Calculations on Ba2RhZn (P63/mmc) with r²SCAN+rVV10 (remark: the magnetic order is undecided) yield a net moment of 0.14 μB per atom.